DFT-r2SCAN run on Al4 La2 Pd1 Zn3 (space group P-4m2) finished: quadrupole coupling size (Pd) = 51.7 MHz, highest NQR line (Pd) = 15.5 MHz